Ba5SrTi4O14 (Amm2), +1% uniaxial strain along [001] by WC => calculated E_g^dir 1.838 eV